Calculated properties

amorphous oxide with a metal composition of In:Ga:Zn = 5:1:3, O atom (bonded to 2 In and 2 Zn; 3.34 Å from the defect) at an O vacancy with one H 3.0 Å away (charge -1; as H on metal; the missing O was bonded to 1 Ga and 2 Zn; the metals nearest to the vacant site are Ga at 1.6 Å, Zn at 1.7 Å, Zn at 2.0 Å, Zn at 3.0 Å and Zn at 3.2 Å) | HSE06 on r2SCAN geometries (remark: such values missed their lab check; a learned potential made the glass; it may ionize in a larger cell; metals trap two of the electrons, and in HSE06 such forms are almost never as stable as charge +1; the sign means little, as η is near 1) | ¹⁷O C_Q 1.69 MHz
amorphous In-Zn oxide (In:Zn = 2:1), O atom (bonded to 1 In and 3 Zn; 3.69 Å from the defect) at interstitial H (charge -1; as a hydroxyl; nearest metals Zn at 2.2 Å, In at 2.3 Å, In at 2.4 Å, In at 2.6 Å and Zn at 2.7 Å) | r2SCAN (remark: such values missed their lab check; a learned potential made the glass; it may ionize in a larger cell; metals trap two of the electrons, and in HSE06 such forms are almost never as stable as charge +1; includes a lasting rearrangement of the glass) | ¹⁷O C_Q -2.50 MHz | quadrupolar asymmetry parameter ηQ 0.23
amorphous oxide with a metal composition of In:Ga:Zn = 2:3:1, O atom (bonded to 1 In, 1 Ga and 1 Zn; 3.98 Å from the defect) at interstitial H (charge +1; as a hydroxyl; nearest metals Zn at 2.3 Å, Ga at 2.6 Å, In at 2.6 Å, In at 2.7 Å and Ga at 2.9 Å) | LAK on r2SCAN geometries (remark: such values missed their lab check; a learned potential made the glass) | ¹⁷O C_Q 5.76 MHz
amorphous In-Ga-Zn oxide (In:Ga:Zn = 1:4:1), O atom (bonded to 1 In and 2 Ga at 1.84 to 2.19 Å), defect-free, quenched sample 4 | HSE06 on r2SCAN geometries (remark: such values missed their lab check; a learned potential made the glass) | ¹⁷O C_Q 5.01 MHz
amorphous In-Zn oxide (In:Zn = 5:1), O atom (bonded to 4 In; 3.06 Å from the defect) at interstitial H (charge -1; as H on metal; nearest metals In at 1.8 Å, In at 2.3 Å, In at 2.4 Å, In at 3.6 Å and In at 3.7 Å) | HSE06 on r2SCAN geometries (remark: such values missed their lab check; a learned potential made the glass; usually not the lowest form at this charge; includes a lasting rearrangement of the glass) | ¹⁷O C_Q 2.29 MHz
amorphous Ga-Zn mixed oxide with a molar Ga-to-Zn ratio of 2:1, O atom (bonded to 2 Ga and 1 Zn; 3.05 Å from the defect) at an O vacancy (charge 0; the missing O was bonded to 2 Ga and 1 Zn; nearest metals Ga at 1.5 Å, Ga at 1.6 Å, Zn at 1.6 Å, Zn at 3.7 Å and Ga at 3.8 Å) | LAK on r2SCAN geometries (remark: such values missed their lab check; a learned potential made the glass) | ¹⁷O C_Q -4.02 MHz
amorphous In-Zn mixed oxide with a molar In-to-Zn ratio of 1:5, O atom (bonded to 1 In and 3 Zn; 2.56 Å from the defect) at interstitial H (charge -1; as H on metal; nearest metals Zn at 1.6 Å, In at 1.9 Å, Zn at 2.2 Å, Zn at 3.1 Å and In at 3.2 Å) | LAK on r2SCAN geometries (remark: such values missed their lab check; a learned potential made the glass; usually not the lowest form at this charge; includes a lasting rearrangement of the glass) | ¹⁷O C_Q 1.63 MHz
amorphous In-Ga mixed oxide with a molar In-to-Ga ratio of 2:1, O atom (bonded to 3 In; 1.84 Å from the defect) at interstitial H (charge +1; as a hydroxyl; nearest metals In at 2.5 Å, In at 2.6 Å, In at 2.7 Å, In at 2.7 Å and Ga at 3.2 Å) | HSE06 on r2SCAN geometries (remark: such values missed their lab check; a learned potential made the glass) | ¹⁷O C_Q 4.54 MHz
amorphous Ga-Zn mixed oxide with a molar Ga-to-Zn ratio of 1:1, O atom (bonded to 3 Ga; 3.77 Å from the defect) at interstitial H (charge -1; as a hydroxyl; nearest metals Zn at 2.2 Å, Ga at 2.5 Å, Zn at 2.5 Å, Zn at 2.7 Å and Ga at 3.0 Å) | LAK on r2SCAN geometries (remark: such values missed their lab check; a learned potential made the glass; metals trap two of the electrons) | ¹⁷O C_Q 5.61 MHz
amorphous oxide with a metal composition of In:Ga:Zn = 2:1:2, O atom (bonded to 1 In and 3 Zn at 1.89 to 2.18 Å), defect-free, melt-quenched sample 7 | r2SCAN (remark: such values missed their lab check; a learned potential made the glass; the sign means little, as η is near 1) | ¹⁷O C_Q -1.72 MHz | quadrupolar asymmetry parameter ηQ 0.92
amorphous oxide with a metal composition of In:Ga:Zn = 1:3:6, O atom (neighbours Ga at 1.83 Å (which has 4 O), Zn at 1.93 Å (4 O), Zn at 1.98 Å (4 O); 2.61 Å from the defect) at interstitial H (charge -1; as H on metal; nearest metals Ga at 1.6 Å, Ga at 2.0 Å, Ga at 2.9 Å, In at 3.0 Å and Zn at 3.3 Å) | LAK on r2SCAN geometries (remark: such values missed their lab check; a learned potential made the glass; usually not the lowest form at this charge) | ¹⁷O C_Q 5.49 MHz | quadrupolar asymmetry parameter ηQ 0.35
amorphous Ga-Zn mixed oxide with a molar Ga-to-Zn ratio of 5:1, O atom (bonded to 2 Ga and 2 Zn; 2.44 Å from the defect) at an O vacancy holding two H (charge 0; as two H on metals; the missing O was bonded to 3 Ga; nearest metals Ga at 1.8 Å, Ga at 2.1 Å, Ga at 2.2 Å, Ga at 3.1 Å and Zn at 3.4 Å) | HSE06 on r2SCAN geometries (remark: such values missed their lab check; a learned potential made the glass) | ¹⁷O C_Q 4.34 MHz
amorphous In-Ga mixed oxide with a molar In-to-Ga ratio of 3:1, O atom (bonded to 2 In and 1 Ga; 3.80 Å from the defect) at interstitial H (charge -1; as a hydroxyl; nearest metals Ga at 2.4 Å, In at 2.4 Å, In at 2.5 Å, In at 2.7 Å and In at 3.5 Å) | LAK on r2SCAN geometries (remark: such values missed their lab check; a learned potential made the glass; metals trap two of the electrons, and in HSE06 such forms are almost never as stable as charge +1; includes a lasting rearrangement of the glass) | ¹⁷O C_Q 4.89 MHz
amorphous Ga-Zn mixed oxide with a molar Ga-to-Zn ratio of 1:2, O atom (bonded to 3 Zn at 1.87 to 1.91 Å), defect-free, melt-quenched sample 7 | r2SCAN (remark: such values missed their lab check; a learned potential made the glass) | ¹⁷O C_Q 3.68 MHz | quadrupolar asymmetry parameter ηQ 0.15
amorphous oxide with a metal composition of In:Ga:Zn = 4:1:1, O atom (bonded to 4 In at 2.06 to 2.35 Å) (the higher in coupling of 2 such), defect-free, melt-quenched sample 5 | r2SCAN (remark: such values missed their lab check; a learned potential made the glass) | ¹⁷O C_Q -1.62 MHz | quadrupolar asymmetry parameter ηQ 0.60
amorphous In-Ga-Zn oxide (In:Ga:Zn = 1:3:2), O atom (bonded to 3 Ga and 1 Zn; to 1 Ga and 3 Zn without the defect; 2.30 Å from the defect) at an O vacancy with one H 3.6 Å away (charge -1; as H on metal; the missing O was bonded to 1 Ga and 3 Zn; the metals nearest to the vacant site are Zn at 1.2 Å, Ga at 1.6 Å, Zn at 2.4 Å, Ga at 3.0 Å and Ga at 3.5 Å) | HSE06 on r2SCAN geometries (remark: such values missed their lab check; a learned potential made the glass; metals trap two of the electrons, and in HSE06 such forms are almost never as stable as charge +1) | ¹⁷O C_Q 1.96 MHz
amorphous In-Zn oxide (In:Zn = 1:2), O atom (bonded to 3 Zn; 2.53 Å from the defect) at an O vacancy holding one H (charge -1; as H on metal; the missing O was bonded to 3 Zn; nearest metals Zn at 1.7 Å, Zn at 1.7 Å, Zn at 2.8 Å, Zn at 3.1 Å and In at 3.1 Å) | LAK on r2SCAN geometries (remark: such values missed their lab check; a learned potential made the glass; it may ionize in a larger cell; metals trap two of the electrons, and in HSE06 such forms are almost never as stable as charge +1; includes a lasting rearrangement of the glass) | ¹⁷O C_Q 4.91 MHz
amorphous In-Zn mixed oxide with a molar In-to-Zn ratio of 1:1, O atom (bonded to 2 In and 2 Zn; 3.32 Å from the defect) at an O vacancy (charge 0; the missing O was bonded to 2 In and 2 Zn; nearest metals Zn at 1.7 Å, In at 1.8 Å, In at 2.1 Å, Zn at 2.3 Å and Zn at 3.0 Å) | LAK on r2SCAN geometries (remark: such values missed their lab check; a learned potential made the glass) | ¹⁷O C_Q -1.27 MHz
amorphous In-Ga mixed oxide with a molar In-to-Ga ratio of 1:5, O atom (bonded to 3 Ga at 1.85 to 1.97 Å), defect-free, melt-quenched sample 5 | HSE06 on r2SCAN geometries (remark: such values missed their lab check; a learned potential made the glass; the sign means little, as η is near 1) | ¹⁷O C_Q -4.70 MHz
amorphous In-Ga mixed oxide with a molar In-to-Ga ratio of 1:2, O atom (bonded to 2 In and 2 Ga; 2.96 Å from the defect) at an O vacancy holding one H (charge -1; as H on metal; the missing O was bonded to 2 Ga; nearest metals Ga at 1.4 Å, Ga at 1.7 Å, Ga at 2.6 Å, In at 2.9 Å and In at 3.5 Å) | HSE06 on r2SCAN geometries (remark: such values missed their lab check; a learned potential made the glass; metals trap two of the electrons, and in HSE06 such forms are almost never as stable as charge +1; the sign means little, as η is near 1) | ¹⁷O C_Q -2.97 MHz
amorphous In-Ga-Zn oxide (In:Ga:Zn = 2:1:3), O atom (bonded to 1 In, 1 Ga and 2 Zn at 1.84 to 2.25 Å), defect-free, quenched sample 6 | HSE06 on r2SCAN geometries (remark: such values missed their lab check; a learned potential made the glass; the sign means little, as η is near 1) | ¹⁷O C_Q 2.15 MHz
amorphous Ga-Zn mixed oxide with a molar Ga-to-Zn ratio of 1:5, O atom (bonded to 1 Ga and 3 Zn; to 1 Ga and 2 Zn without the defect; 3.00 Å from the defect) at an O vacancy holding one H (charge +1; as H on metal; the missing O was bonded to 4 Zn; nearest metals Zn at 1.8 Å, Zn at 1.9 Å, Zn at 2.6 Å, Zn at 2.7 Å and Zn at 3.1 Å) | r2SCAN (remark: such values missed their lab check; a learned potential made the glass) | ¹⁷O C_Q 2.60 MHz | quadrupolar asymmetry parameter ηQ 0.42
amorphous oxide with a metal composition of In:Ga:Zn = 1:2:1, O atom (of a hydroxyl; neighbours In at 2.17 Å (which has 6 O), In at 2.21 Å (6 O), In at 2.63 Å (5 O); H at 0.972 Å; 0.97 Å from the defect) at an O vacancy with two H 2.2 and 4.7 Å away (charge +2; as one H on metal and a hydroxyl; the missing O was bonded to 2 In, 1 Ga and 1 Zn; the metals nearest to the vacant site are Zn at 2.0 Å, Ga at 2.1 Å, In at 2.5 Å, In at 2.9 Å and Ga at 3.2 Å) | r2SCAN (remark: such values missed their lab check; a learned potential made the glass) | ¹⁷O C_Q -6.18 MHz | quadrupolar asymmetry parameter ηQ 0.22
amorphous oxide with a metal composition of In:Ga:Zn = 1:1:4, O atom (bonded to 2 In and 2 Zn; 3.69 Å from the defect) at interstitial H (charge +1; as a hydroxyl; nearest metals Zn at 2.4 Å, Ga at 2.4 Å, Zn at 2.6 Å, In at 2.7 Å and Ga at 3.3 Å) | LAK on r2SCAN geometries (remark: such values missed their lab check; a learned potential made the glass; includes a lasting rearrangement of the glass) | ¹⁷O C_Q -1.84 MHz
amorphous In-Ga-Zn oxide (In:Ga:Zn = 2:1:1), O atom (bonded to 3 In and 1 Ga; 3.37 Å from the defect) at an O vacancy with one H 2.3 Å away (charge -1; as H on metal; the missing O was bonded to 1 In, 1 Ga and 1 Zn; the metals nearest to the vacant site are Ga at 1.6 Å, In at 1.8 Å, Zn at 2.6 Å, Zn at 2.9 Å and Ga at 3.4 Å) | HSE06 on r2SCAN geometries (remark: such values missed their lab check; a learned potential made the glass; metals trap two of the electrons, and in HSE06 such forms are almost never as stable as charge +1) | ¹⁷O C_Q -2.49 MHz
amorphous In-Ga mixed oxide with a molar In-to-Ga ratio of 1:1, O atom (bonded to 3 In; 2.95 Å from the defect) at an O vacancy holding two H (charge +2; as one H on metal and a hydroxyl; the missing O was bonded to 2 In and 2 Ga; nearest metals Ga at 2.0 Å, In at 2.3 Å, Ga at 2.3 Å, In at 3.0 Å and In at 3.3 Å) | r2SCAN (remark: such values missed their lab check; a learned potential made the glass) | ¹⁷O C_Q 4.03 MHz | quadrupolar asymmetry parameter ηQ 0.35
amorphous oxide with a metal composition of In:Ga:Zn = 3:2:1, O atom (bonded to 3 In and 1 Ga; 3.17 Å from the defect) at interstitial H (charge -1; as a hydroxyl; nearest metals In at 2.5 Å, In at 2.6 Å, Ga at 2.6 Å, In at 2.6 Å and In at 2.8 Å) | LAK on r2SCAN geometries (remark: such values missed their lab check; a learned potential made the glass; it may ionize in a larger cell; metals trap two of the electrons, and in HSE06 such forms are almost never as stable as charge +1; the sign means little, as η is near 1) | ¹⁷O C_Q 1.89 MHz
amorphous oxide with a metal composition of In:Ga:Zn = 1:1:2, O atom (bonded to 2 Ga and 1 Zn at 1.85 to 1.89 Å), defect-free, melt-quenched sample 8 | HSE06 on r2SCAN geometries (remark: such values missed their lab check; a learned potential made the glass) | ¹⁷O C_Q 5.58 MHz
amorphous oxide with a metal composition of In:Ga:Zn = 10:1:1, O atom (bonded to 3 In; 2.36 Å from the defect) at interstitial H (charge -1; as a hydroxyl; nearest metals In at 2.7 Å, In at 2.8 Å, Zn at 2.9 Å, In at 3.2 Å and In at 3.3 Å) | HSE06 on r2SCAN geometries (remark: such values missed their lab check; a learned potential made the glass; it may ionize in a larger cell; metals trap two of the electrons, and in HSE06 such forms are almost never as stable as charge +1) | ¹⁷O C_Q 4.23 MHz
amorphous In-Ga-Zn oxide (In:Ga:Zn = 3:1:2), O atom (bonded to 2 In and 1 Ga; 3.99 Å from the defect) at interstitial H (charge -1; as a hydroxyl; nearest metals Ga at 2.3 Å, Zn at 2.6 Å, In at 2.7 Å, Ga at 2.8 Å and In at 2.8 Å) | r2SCAN (remark: such values missed their lab check; a learned potential made the glass; it may ionize in a larger cell; metals trap two of the electrons, and in HSE06 such forms are almost never as stable as charge +1) | ¹⁷O C_Q 4.01 MHz | quadrupolar asymmetry parameter ηQ 0.44
non-crystalline Ga₂O₃, O atom (bonded to 3 Ga; 2.66 Å from the defect) at an O vacancy holding one H (charge -1; as H on metal; the missing O was bonded to 3 Ga; nearest metals Ga at 1.7 Å, Ga at 1.9 Å, Ga at 2.1 Å, Ga at 3.1 Å and Ga at 3.3 Å) | HSE06 on r2SCAN geometries (remark: such values missed their lab check; a learned potential made the glass; metals trap two of the electrons; includes a lasting rearrangement of the glass) | ¹⁷O C_Q 6.53 MHz